## CuNiHfO₄ [Pc, No. 7]
r2SCAN+U results
volume: 11 Å³ per atom

## Ni₃Ga₂Sb₄ [P3̄m1, No. 164]
r2SCAN+rVV10 results
energy of formation: -0.2 eV per atom

## ScSiTe₃ [R3̄, No. 148]
HSE06 results
calculated least direct gap: 1.83 eV

## zinc-blende Ge₀.₅Si₀.₅ [F4̄3m, No. 216]
AFQMC on cohesion (with the RPA's size correction) results
cohesive energy by AFQMC: 4.38 eV per atom
share of the cohesive energy that comes from correlation: 42 %

## BiMnV₂Te₂ [P3̄m1, No. 164]
r2SCAN+rVV10 results
net moment: 0.7 μB per atom

## Si₃B₂₂C₄ [Cm, No. 8]
r2SCAN results
bulk modulus: 221 GPa

## Ca₃Sc₂O₆ [R3̄c, No. 167], (213̄1)-oriented surface
r2SCAN results
surface energy: 1.2 J/m²

## NiPd2 [P-3m1], (01-11) surface
r2SCAN+rVV10 results
work function: 5.0 eV